First-principles data

Crystal & Case & Method & Remark & min E_seg vs. substitutional solute in bulk Mo (E_seg < 0: segregation favored) [eV] \\
\hline
Sb at the Σ11 symmetric tilt grain boundary of bcc Mo with boundary plane (332) and tilt axis [1-10] & 1 solute atom per 0.93 nm² & RPBE & the same calculation in r2SCAN missed its lab check & -0.83 \\